Simulation summary

[r2SCAN+rVV10] adsorbate-free m-HfO2(001), etch step Br2(g) → Br (on 1 Hf and 1 O) + Br (on 2 Hf), with the surface's Hf-O formed, and Hf-O parted (Br2 breaking its Br-Br bond), A = 1.06 nm² per surface cell (remark: not checked against measurements; a higher saddle may lie on the way; the saddle covers only a later part of the step; the surface is metastable, as it has a lower form): activation energy Ea, referenced to the adsorbed state = 0.53 eV, energy of the TS referenced to the separated reactants = -1.12 eV
[r2SCAN+rVV10] clean Ge(111)-2×2 with adatoms, reaction InCl3(g) → InCl2* + Cl* (dissociative adsorption; InCl2 goes to the Ge rest atom and Cl to the Ge adatom) at an adatom and the nearest rest atom (bare Ge and bare Ge), 1.66 nm² cell (remark: this method missed its lab check on barriers; the saddle may be that of another motion): Ea (relative to the adsorbed state) = 0.36 eV, apparent barrier referenced to separated reactants = -1.72 eV, reverse activation energy = 0.01 eV
[rev-vdW-DF2//r2SCAN+rVV10] hydroxylated α-cristobalite SiO2(101) (single silanols, 4.9 OH/nm²), reaction O-InMe2* + MeOH → O-InMe(OMe)* + CH4 (co-reactant's ligand exchange; following O-H* + InMe3 → O-InMe2* + CH4; the grafted In is bonded to one O and one OH of the surface), lateral cell size 1.63 nm² (remark: r2SCAN+rVV10 missed its lab check on barriers): forward barrier from the adsorbed state = 1.15 eV, E(TS) − E(separated reactants) = 0.32 eV, reverse activation energy relative to the adsorbed products = 1.35 eV
[rev-vdW-DF2 on r2SCAN+rVV10 geometries] SrTiO3 (amorphous), reaction Sr-O + H2 → Sr-H + H-O of one molecule with one Sr-O bond, one scissile bond of 2.54 Å picked for a low-energy TS, attacked Sr centre bearing 7 O, departing O bearing 1 Ti and 3 Sr at 100°, 104° and 146° to the scissile bond (remark: barely checked against measurements; a learned potential made the glass; other bonds change too; probably about 0.2 eV too low, to judge by coupled cluster on molecules; the search is unsure in glasses with a metal; reducing the cations instead may be far more favourable; includes the molecule's move from another atom, where it may react more easily; the attacked bond doesn't fully break): barrier height from the molecule's lowest-energy configuration adjacent to the bond = 0.27 eV
[r2SCAN+rVV10] F-terminated Si(110) with one F per top-layer Si atom, etch step F(g) → F (on its neighbour Si), with the surface's Si-Si parted (the first reaction of F• near the Si-Si chain bond of (*Si)(*SiF)2SiF), A = 1.25 nm² per surface cell (remark: this method missed its lab check on barriers; another bond may react more easily; no saddle was found; semilocal DFT tends to lower or remove radicals' barriers): ETS − EIS = 0.00 eV
[rev-vdW-DF2//r2SCAN+rVV10] amorphous Si3N4 with NH2 and NH surface densities of 4.3 and 4.3 nm⁻², etch step (*N)3SiF + HF(g) + HF(g) → (*N)2SiF2 + *NH + HF(g) (HF breaking the Si-N back bond, with a second HF as the proton's relay), Si site, starting coordination 1 F (1.61 Å) + 3 N (1.74, 1.74, 1.75 Å), rupture of the 1.74 Å bond, lateral cell area 1.16 nm² (remark: r2SCAN+rVV10 missed its lab check on barriers; a barrierless path may exist; a higher saddle may lie on the way; a lower path may exist; a proton is already shared or passed in the adsorbed state; its edge-sharing tetrahedra may be unusually reactive; one patch of a glass that a learned potential made; one site of one small amorphous model; the surface is metastable, as it has a lower form): forward barrier from the adsorbed state = 2.19 eV
[RPBE//r2SCAN+rVV10] bare MgO film surface, (100) orientation, reaction Si2Cl6 → SiCl3* + SiCl3* (dissociative adsorption; SiCl3 = trichlorosilyl), lateral cell area of 1.41 nm² (remark: r2SCAN+rVV10 missed its lab check on barriers): Ea from the start of the path = 1.11 eV, apparent barrier referenced to separated reactants = 1.57 eV, reverse barrier (from the adsorbed state) = 1.57 eV, overall activation energy, largest rise from any state to a later one = 1.57 eV
[r2SCAN on r2SCAN+rVV10 geometries] LaAlO3 (amorphous), reaction Al-O + CH3OH → Al-OCH3 + H-O of one molecule with one Al-O bond, at the bond site of the lowest-energy saddle point identified (remark: barely checked against measurements; a learned potential made the glass; probably about 0.2 eV too low, to judge by coupled cluster on molecules; the search is unsure in glasses with a metal; the molecule may have easier ways to react; the attacked bond doesn't fully break): barrier height from the molecule's lowest-energy configuration adjacent to the bond = 0.40 eV
[r2SCAN+rVV10] AlN(10-10), with one OH on each top Al and one H on each top N, reaction O-H* + ZnEt2 → O-ZnEt* + C2H6 (first ligand exchange), 0.93 nm² cell (remark: this method missed its lab check on barriers): forward barrier from the adsorbed state = 0.73 eV, E(TS) − E(separated reactants) = -0.26 eV, reverse activation energy relative to the adsorbed products = 1.53 eV, maximum rise in energy from any state to a later one on the full reaction and desorption profile = 0.73 eV
[HSE06-D3(BJ)//r2SCAN+rVV10] α-AlF3(01-12) with a single AlF3 ad-unit, ligand transfer F* + HI → I* + HF, which hands I to the added Al atom (originally bonded to 5 F), A = 1.92 nm² per surface cell (remark: r2SCAN+rVV10 missed its lab check on barriers; the barrier may be largely the molecule's release from another site): activation energy Ea, referenced to the adsorbed state = 1.53 eV, energy of the TS referenced to the separated reactants = 0.71 eV, reverse activation energy from the adsorbed products = 0.84 eV
[PBE0-D3(BJ) on r2SCAN+rVV10 geometries] ZnSnO3 (amorphous), reaction Zn-O + H2O → Zn-OH + H-O of one molecule with one Zn-O bond, at a single typical bond 2.06 Å long, where the attacked zinc has 4 Zn–O bonds and the leaving oxygen has 3 O–Zn and 1 O–Sn bonds, the reacting one at 86°, 109° and 118° to the others (remark: barely checked against measurements; a learned potential made the glass; other bonds change too; probably about 0.2 eV too low, to judge by coupled cluster on molecules; the search is unsure in glasses with a metal; includes the molecule's move from another atom, where it may react more easily): barrier height from the molecule's lowest-energy configuration adjacent to the bond = 0.27 eV
[rev-vdW-DF2//r2SCAN+rVV10] a-HfF4, ligand transfer F* + BBr3 → Br* + BFBr2, which hands Br to a top Hf atom (originally bonded to 6 F), A = 1.39 nm² per surface cell (remark: r2SCAN+rVV10 missed its lab check on barriers; one site of one small amorphous model): ETS − EIS = 0.04 eV, energy of the TS referenced to the separated reactants = -0.21 eV, reverse activation energy from the adsorbed products = 0.30 eV
[HSE06-D3(BJ)//r2SCAN+rVV10] CuCl(110) surface, ligand transfer Cl* + HCOOH → HCOO* + HCl, which hands HCOO to a top Cu atom (originally bonded to 3 Cl), A = 1.60 nm² per surface cell (remark: r2SCAN+rVV10 missed its lab check on barriers; a lower path may exist; the whole slab distorted, so it may not be the real surface): activation energy Ea, referenced to the adsorbed state = 1.46 eV, energy of the TS referenced to the separated reactants = 0.97 eV, reverse activation energy from the adsorbed products = 0.42 eV
[rev-vdW-DF2 on r2SCAN+rVV10 geometries] InGaZnO4 (amorphous), reaction Ga-O + NH3 → Ga-NH2 + H-O of one molecule with one Ga-O bond, scission of one typical 1.84 Å bond, first shell of attacked Ga: 4 O, of departing O: 2 Ga + 1 Zn, O-centered angles involving this bond 115° and 122° (remark: barely checked against measurements; a learned potential made the glass; other bonds change too; probably about 0.2 eV too low, to judge by coupled cluster on molecules; the search is unsure in glasses with a metal; includes the molecule's move from another atom, where it may react more easily; the attacked bond doesn't fully break): barrier height from the molecule's lowest-energy configuration adjacent to the bond = 0.88 eV
[RPBE//r2SCAN+rVV10] otherwise unpassivated GaSb(110) surface, reaction H* + H* → H2(g) (recombinative desorption) at two bonded surface atoms (Ga-H and Sb-H), lateral cell area of 1.58 nm² (remark: r2SCAN+rVV10 missed its lab check on barriers): E_act = 1.05 eV, reverse activation energy from the adsorbed products = 1.31 eV
[RPBE//r2SCAN+rVV10] non-crystalline Ta2O5 bearing 4.7 surface OH groups per nm², reaction O-TiCl3* + H2O → O-TiCl2(OH)* + HCl (co-reactant's ligand exchange; following O-H* + TiCl4 → O-TiCl3* + HCl; the grafted Ti is bonded to two O and one OH of the surface), lateral cell size 1.27 nm² (remark: r2SCAN+rVV10 missed its lab check on barriers; a higher saddle may lie on the way; one patch of a glass that a learned potential made; the barrier may be largely the molecule's release from another site): forward barrier from the adsorbed state = 0.71 eV, E(TS) − E(separated reactants) = 0.34 eV, reverse activation energy from an intermediate = 0.35 eV, maximum rise in energy from any state to a later one on the full reaction and desorption profile = 0.71 eV
[r2SCAN on r2SCAN+rVV10 geometries] Zr2Al2O7 (amorphous), reaction Zr-O + NH3 → Zr-NH2 + H-O of one molecule with one Zr-O bond, one representative scissile bond (2.17 Å), attacked Zr centre bound to 8 O, leaving-group O bound to 1 Al and 2 Zr at 97° and 112° to the scissile bond (remark: barely checked against measurements; a learned potential made the glass; other bonds change too; probably about 0.2 eV too low, to judge by coupled cluster on molecules; the search is unsure in glasses with a metal; includes the molecule's move from another atom, where it may react more easily; the attacked bond doesn't fully break): barrier height from the molecule's lowest-energy configuration adjacent to the bond = 2.51 eV
[HSE06-D3(BJ)//r2SCAN+rVV10] otherwise unpassivated InN(11-20) surface, reaction NH3(g) + H* → NH2* + H2(g) (exchange with a surface group; the molecule's H atom bonds to the surface group's H atom, and the rest of the molecule stays on the surface) at a surface In atom, lateral cell area of 1.40 nm² (remark: not checked against measurements; a higher saddle may lie on the way; a lower path may exist; the barrier may be largely the molecule's release from another site; the saddle covers only a later part of the step): Ea (relative to the adsorbed state) = 1.78 eV, apparent barrier referenced to separated reactants = 0.11 eV, maximum uphill energy along the full pathway through desorption, from any state to any later one = 1.87 eV
[r2SCAN+rVV10] bare α-Al2O3(0001), reaction Ta(NtBu)(NEt2)3 → Ta(NtBu)(NEt2)2* + NEt2* (dissociative adsorption), lateral cell size 1.37 nm² (remark: this method missed its lab check on barriers): forward barrier from the adsorbed state = 0.67 eV, E(TS) − E(separated reactants) = -3.53 eV, reverse activation energy = 0.08 eV
[RPBE//r2SCAN+rVV10] Ru(10-10) whose terrace holds 1.1 Cl atoms per nm², etch step *RuO2Cl + *Cl → RuO2Cl2(g) (the Ru is an adatom, and takes Cl from the terrace), A = 0.92 nm² per surface cell (remark: not checked against measurements; its electronic state is in doubt; r2SCAN+rVV10's magnetism here may be an artefact): E_act = 0.53 eV, reverse activation energy from the adsorbed products = 0.01 eV, effective activation energy Ea,eff (largest uphill climb from any state to a later one, desorption included) = 5.73 eV
[RPBE//r2SCAN+rVV10] otherwise H-saturated Ge(001)(2×1), reaction F* + H* → HF(g) (recombinative desorption) at neighbouring atoms of two dimers in one row (Ge-F and Sn-H), lateral cell area of 2.56 nm² (remark: r2SCAN+rVV10 missed its lab check on barriers): E_act = 1.40 eV, reverse activation energy from the adsorbed products = 0.47 eV, maximum uphill energy along the full pathway through desorption, from any state to any later one = 1.40 eV
[r2SCAN on r2SCAN+rVV10 geometries] TeO2 (amorphous), reaction Te-O + NH3 → Te-NH2 + H-O of one molecule with one Te-O bond, mean of representative bonds, n = 3 (remark: barely checked against measurements; a learned potential made the glass; probably about 0.2 eV too low, to judge by coupled cluster on molecules; many such bonds gave no path; at some sites the attacked bond doesn't fully break; at some sites a higher saddle may lie on the way; at some sites it includes the molecule's move from another atom, where it may react more easily): barrier height from the molecule's lowest-energy configuration adjacent to the bond = 1.78 eV
[r2SCAN+rVV10] bare TiN film surface, (100) orientation, reaction AlMe2(OiPr) → AlMe(OiPr)* + Me* (dissociative adsorption), lateral cell area of 1.16 nm² (remark: this method missed its lab check on barriers; its electronic state is in doubt): Ea (relative to the adsorbed state) = 2.01 eV, apparent barrier referenced to separated reactants = -0.88 eV, reverse activation energy = 0.02 eV
[r2SCAN+rVV10] clean Cu(111), reaction NMe2* → NMe* + CH3* (ligand's decomposition on a metal; following HNMe2 → NMe2* + H), lateral cell area of 0.88 nm² (remark: not checked against measurements): E_act = 1.75 eV, reverse activation energy = 1.48 eV
[HSE06-D3(BJ)//r2SCAN+rVV10] OH-terminated β-Ga2O3(010) with 5.8 terminal OH/nm² plus 5.8 bridging OH/nm², reaction O-ZnMe* + H2O → O-Zn(OH)* + CH4 (co-reactant's ligand exchange; following O-H* + ZnMe2 → O-ZnMe* + CH4; the grafted Zn is bonded to one O and two OH of the surface), lateral cell area of 1.37 nm² (remark: r2SCAN+rVV10 missed its lab check on barriers): Ea (relative to the adsorbed state) = 1.18 eV, apparent barrier referenced to separated reactants = 0.41 eV, reverse activation energy from the adsorbed products = 0.52 eV
[r2SCAN+rVV10] clean InSb(110), reaction H2O(g) → OH* + H* (dissociative adsorption; OH goes to the In atom and H to the Sb atom) at two bonded surface atoms (bare In and bare Sb), 1.80 nm² cell (remark: this method missed its lab check on barriers): Ea (relative to the adsorbed state) = 1.64 eV, apparent barrier referenced to separated reactants = 0.88 eV, reverse activation energy = 0.50 eV
[r2SCAN+rVV10] GaAs(110) (clean surface), etch step CHF3(g) → CHF2 (on 1 As) + F (on 1 Ga) (CHF3 breaking its C-F bond), 1.35 nm² slab model (remark: not checked against measurements): forward barrier from the adsorbed state = 1.20 eV, ΔE‡ measured from the separated reactants = 0.91 eV, reverse activation energy = 1.59 eV, overall activation energy (maximum energy increase from any state to any subsequent state) = 1.20 eV
[r2SCAN+rVV10] LiF(100) surface, ligand transfer F* + HfCl4 → Cl* + HfFCl3, which hands Cl to a top Li atom (originally bonded to 5 F), A = 1.18 nm² per surface cell (remark: this method missed its lab check on barriers; no saddle was found): activation energy Ea, referenced to the adsorbed state = 1.10 eV
[rev-vdW-DF2//r2SCAN+rVV10] otherwise clean GaN(10-10) containing one Sc in the nearest equivalent top site not bonded to the site, reaction H* + H* → H2(g) (recombinative desorption) at two bonded surface atoms (Ga-H and N-H), lateral cell area of 1.32 nm² (remark: r2SCAN+rVV10 missed its lab check on barriers): E_act = 2.36 eV, reverse activation energy from the adsorbed products = 0.83 eV
[r2SCAN on r2SCAN+rVV10 geometries] Hf2Si2O5N2 (amorphous), reaction Hf-O + NH3 → Hf-NH2 + H-O of one molecule with one Hf-O bond, one scissile bond of 2.24 Å picked for a low-energy TS, attacked Hf centre bearing 6 O, departing O bearing 1 Si and 2 Hf at 98° and 142° to the scissile bond (remark: barely checked against measurements; a learned potential made the glass; other bonds change too; probably about 0.2 eV too low, to judge by coupled cluster on molecules; the search is unsure in glasses with a metal; includes the molecule's move from another atom, where it may react more easily): barrier height from the molecule's lowest-energy configuration adjacent to the bond = 0.32 eV
[r2SCAN+rVV10] bare bixbyite Y2O3(111), etch step CH3F(g) → CH3 (on 1 O) + F (on 3 Y) (CH3F breaking its C-F bond), 1.94 nm² cell (remark: not checked against measurements): forward barrier from the adsorbed state = 1.50 eV, ΔE‡ measured from the separated reactants = 0.71 eV, reverse activation energy = 3.72 eV
[r2SCAN+rVV10] pristine (10-10) facet of hexagonal wurtzite ZnO, etch step SF4(g) → F (on 2 Zn) + SF3 (on 1 O) (SF4 breaking its S-F bond), 1.34 nm² slab model (remark: not checked against measurements; a barrierless path may exist; the path starts from an adduct; the saddle covers only a later part of the step): forward barrier from the adsorbed state = 0.07 eV, ΔE‡ measured from the separated reactants = -1.43 eV